hafnium tungsten silicide (HfWSi) (Pnma) was studied in r²SCAN, where its heat of formation equals -0.7 eV/atom. Y4Be4(BO4)[B3O8(OH)2](OH)6 (P1) was studied in r2SCAN+rVV10, where its total magnetic moment per atom equals 0.0 μB/atom. LaSe₂F (Imma) was studied in r2SCAN+rVV10, where its computed Eg^dir equals 1.33 eV. C10N2SeF6 (P21) was studied in r2SCAN+D4, where its total magnetic moment per atom equals 0.0 μB/atom. Within r²SCAN, scandium aluminum nitride (ScAl₂N₃) (Cmc2₁) is found to have an atomic volume of 12 Å3/atom. Within r²SCAN, Li3Y2Fe5Te10 (C2/m) is found to have a G-modulus of 25 GPa and an E of 64 GPa. Within r²SCAN, copper zinc oxide (Cu₃Zn₂O₅) (P2) is found to have a largest atom-resolved magnetic moment of 0.62 μB and an energy of the lowest non-ferromagnetic order relative to the ferromagnetic state of -48 meV per magnetic atom. Within PBEsol, strontium scandium oxide (SrScO) (P2/m) (remark: the magnetic order is undecided) is found to have a largest atom-resolved magnetic moment of 0.09 μB, a saturation magnetization of 0.01 T, a spin polarization ratio at the Fermi energy (absolute value) of 15 % and an energy of the lowest non-ferromagnetic order relative to the ferromagnetic state of 3 meV per magnetic atom. manganese oxide (MnO) (P4₂/mnm) was studied in HSE06, where its computed Eg^dir equals 2.05 eV, its mass density equals 4.25 g/cc and its E_compound − E_competing phases equals 25 meV/atom. In the lab, MnO (Fm-3m) shows a density of 5.39 g/cm³ (single crystal, 298 K). ZnCO₃·5H₂O (P1) was studied in r2SCAN+rVV10, where its atomic volume equals 8 Å3/atom. BeCN₂ (Cmc2₁) was studied in HSE06, where its computed band gap equals 2.0 eV. Within r²SCAN, Y₃NiBS₇ (P6₃) is found to have a heat of formation of -1.7 eV/atom. A (100) slab of strontium silver oxide (SrAg₂O₂) (I4₁/amd) was studied in r²SCAN, where its γ_surf equals 0.6 J m⁻². Within r²SCAN, FeIr2B (P-6m2) is found to have a mass density of 15.53 g/cc, an E_compound − E_competing phases of 66 meV/atom, an atomization energy per atom of 6.45 eV/atom and a density of states at the Fermi level of 0.37 per eV per atom. CoMoF7 (P21/m) was studied in r2SCAN+U+rVV10, where its total magnetic moment per atom equals 0.0 μB/atom. barium bismuth tin fluoride (BaBiSnF₇) (P2₁2₁2₁) was studied in r2SCAN+rVV10, where its computed band gap equals 4.3 eV.